compound	space group	system	theory	result
trigonal Ag₂PdY₃	P3̄m1	at the lattice parameters of Y₃PdZn₂	r2SCAN meta-GGA	average distance from each atom to its closest neighbor 3.036 Å; mean distance between the silver site and the 14 closest atoms 3.264 Å
cubic TaAlBa₂O₆	Fm3̄m	-	PET-OMat-S (machine-learned potential)	Poisson's ratio (Voigt–Reuss–Hill average) 0.267; longitudinal sound velocity v_l (polycrystalline) 6.188 km/s; polycrystalline shear wave velocity 3.491 km/s; θ_D^el 490.9 K
orthorhombic Mg₃Se₂Te	Imm2	-	HSE06 hybrid DFT	formation energy per atom -1.28 eV atom⁻¹
Bi-I	-	biaxially strained by -1.6% in the (112̄0) plane	HSE06 hybrid DFT	density of electronic states g(E) within roughly 0.2 eV on either side of the Fermi level 0.051 states/eV per atom; E(ε) − E(0) 3.805 meV per atom; ⟨σ_∥⟩ (tension positive) -1.014 GPa
tetragonal In₂CuAsSe₂	I4̄m2	biaxially strained by -1.5% in the (001) plane	BEEF-vdW	average volume per atom 27.2 A^3/atom
trigonal Hg₅CdTe₆	P31m	-	SevenNet-l3i5 (machine-learned potential)	average volume per atom 36.9 A^3/atom
trigonal Zr₃C₂	P3̄m1	-	r2SCAN meta-GGA	a-axis length 3.349 Å; c 8.102 Å; mass per unit volume 6.282 g/cm3; average distance from each atom to its closest neighbor 2.285 Å
rhombohedral MoTaCN	R3m	at the lattice parameters of TaNbCN	HSE06 hybrid DFT	theoretical electronic band gap 0.00 eV